the reaction CH3CO* → CH3* + CO* on Mo(111) by harmonic transition-state theory on rev-vdW-DF2 (remark: this method missed its lab check on barriers) -> log10 k_fwd (s⁻¹) at 200 °C 6.8, log10 k_fwd (s⁻¹) at 300 °C 8.0, log10 k_fwd (s⁻¹) at 400 °C 8.8, log10(k_rev/s⁻¹) at 300 °C, per site at unit coverages 3.4
CH2OH(ads) → CHOH(ads) + H(ads) on the Ru(0001) surface by harmonic transition-state theory on rev-vdW-DF2 (remark: this method missed its lab check on barriers) -> log10 k_fwd (s⁻¹) at 200 °C 11.1, log10 k_fwd (s⁻¹) at 300 °C 11.5, log10 k_fwd (s⁻¹) at 400 °C 11.7, log10(k_rev/s⁻¹) at 300 °C, per site at unit coverages 8.3